Calculated properties

PBE0-D3(BJ)//ωB97X-D3(BJ) gives the gas-phase protolysis PtH(CH3)(cod) + H2 → PtH2(cod) + CH4 (cod: 1,5-cyclooctadiene) (remark: the same calculation in ωB97M-V missed its lab check on transition metals' reaction enthalpies) a ΔrH(298 K) of -58.4 kJ mol⁻¹.

PBE0-D3(BJ)//ωB97X-D3(BJ) predicts that the gas-phase proton-transfer reaction GaH2F + H2 → GaH3 + HF has a ΔrH(298 K) of 84.6 kJ mol⁻¹.

PBE0-D3(BJ)//ωB97X-D3(BJ) predicts that the vapor-phase conversion of ZrCl4 and SiF4 into ZrCl3F and SiClF3 by exchange of ligands (remark: not checked against measurements) has a ΔrH(298 K) of 32.6 kJ mol⁻¹.

PBE0-D3(BJ)//ωB97X-D3(BJ) predicts that the bimolecular gas-phase insertion step SiF2 + MoOCl3 → MoO(SiClF2)Cl2 (remark: the same calculation in ωB97M-V missed its lab check on transition metals' reaction enthalpies) has a ΔrH(298 K) of -175.6 kJ mol⁻¹.

PBE0-D3(BJ)//ωB97X-D3(BJ) gives the gas-phase oxidative addition IrCl(CO)3 + SiH2Cl2 → IrH(SiHCl2)Cl(CO)3 (remark: the same calculation in ωB97M-V missed its lab check on transition metals' reaction enthalpies) a ΔrH(298 K) of -74.3 kJ mol⁻¹.

r2SCAN-D4//ωB97X-D3(BJ) predicts that the gas-phase protolysis RuOF4 + HBr → RuOBrF3 + HF (remark: the same calculation in ωB97M-V missed its lab check on transition metals' reaction enthalpies) has a ΔrH(298 K) of -48.9 kJ mol⁻¹.

ωB97M-V//ωB97X-D3(BJ) predicts that the gas-phase ligand exchange Nb((CH3)3CN)(N(CH3)2)3 + BCl3 → Nb((CH3)3CN)(N(CH3)2)2Cl + BCl2N(CH3)2 (remark: not checked against measurements) has a ΔrH(298 K) of -166.2 kJ mol⁻¹, a free enthalpy of reaction ΔrG at 100 °C and 1 bar of -171.3 kJ mol⁻¹, a free enthalpy of reaction ΔrG at 200 °C and 1 bar of -172.6 kJ mol⁻¹, a free enthalpy of reaction ΔrG at 300 °C and 1 bar of -173.9 kJ mol⁻¹ and a free enthalpy of reaction ΔrG at 400 °C and 1 bar of -175.1 kJ mol⁻¹.

CCSD(T)//ωB97X-D3(BJ) predicts that the formation of Ga(N(CH3)2)(C2H5)2 and SiH3CH2CH3 from Ga(C2H5)3 and SiH3N(CH3)2 by gas-phase ligand exchange (remark: not checked against measurements) has a ΔrH(298 K) of -21.6 kJ mol⁻¹.

r2SCAN-D4//ωB97X-D3(BJ) gives the gas-phase proton-transfer reaction WF3I3 + HI → WF2I4 + HF (remark: the same calculation in ωB97M-V missed its lab check on transition metals' reaction enthalpies) a ΔrH(298 K) of 46.6 kJ mol⁻¹.

ωB97M-V//ωB97X-D3(BJ) predicts that the gas-phase proton-transfer reaction Ta(NH2)F4 + NH3 → Ta(NH2)2F3 + HF (remark: this method missed its lab check on transition metals' reaction enthalpies) has a ΔrH(298 K) of 73.5 kJ mol⁻¹, a free enthalpy of reaction ΔrG at 100 °C and 1 bar of 75.8 kJ mol⁻¹, a free enthalpy of reaction ΔrG at 200 °C and 1 bar of 76.0 kJ mol⁻¹, a free enthalpy of reaction ΔrG at 300 °C and 1 bar of 75.9 kJ mol⁻¹ and a free enthalpy of reaction ΔrG at 400 °C and 1 bar of 75.6 kJ mol⁻¹.

r2SCAN-D4//ωB97X-D3(BJ) gives the gas-phase reaction CrO2Cl2 + CH3CH(CH3)OH → CrO2(CH3CH(CH3)O)Cl + HCl (remark: the same calculation in ωB97M-V missed its lab check on transition metals' reaction enthalpies) a ΔrH(298 K) of -18.8 kJ mol⁻¹.

PBE0-D3(BJ)//ωB97X-D3(BJ) gives the gas-phase proton-transfer reaction RuCl4 + HBr → RuBrCl3 + HCl (remark: the same calculation in ωB97M-V missed its lab check on transition metals' reaction enthalpies; a ground state's spin is unsure) a ΔrH(298 K) of -20.5 kJ mol⁻¹.

PBE0-D3(BJ)//ωB97X-D3(BJ) predicts that the gas-phase protolysis SiHCl2OCH3 + CH3OH → SiCl2(OCH3)2 + H2 has a ΔrH(298 K) of -98.6 kJ mol⁻¹.

PBE0-D3(BJ)//ωB97X-D3(BJ) predicts that the gas-phase protolysis TiCpCl2F + HF → TiCpClF2 + HCl (remark: the same calculation in ωB97M-V missed its lab check on transition metals' reaction enthalpies) has a ΔrH(298 K) of -13.1 kJ mol⁻¹.

ωB97M-V//ωB97X-D3(BJ) gives the vapor-phase conversion of SnCl2 and SiH2I2 into SnClI and SiH2ClI by exchange of ligands (remark: not checked against measurements) a ΔrH(298 K) of -25.7 kJ mol⁻¹, a free enthalpy of reaction ΔrG at 100 °C and 1 bar of -29.9 kJ mol⁻¹, a free enthalpy of reaction ΔrG at 200 °C and 1 bar of -31.0 kJ mol⁻¹, a free enthalpy of reaction ΔrG at 300 °C and 1 bar of -32.2 kJ mol⁻¹ and a free enthalpy of reaction ΔrG at 400 °C and 1 bar of -33.3 kJ mol⁻¹.

ωB97M-V//ωB97X-D3(BJ) gives the vapor-phase conversion of ScCl3 and GeH4 into ScHCl2 and GeH3Cl by exchange of ligands (remark: not checked against measurements) a ΔrH(298 K) of 148.9 kJ mol⁻¹, a free enthalpy of reaction ΔrG at 100 °C and 1 bar of 138.9 kJ mol⁻¹, a free enthalpy of reaction ΔrG at 200 °C and 1 bar of 135.6 kJ mol⁻¹, a free enthalpy of reaction ΔrG at 300 °C and 1 bar of 132.2 kJ mol⁻¹ and a free enthalpy of reaction ΔrG at 400 °C and 1 bar of 128.6 kJ mol⁻¹.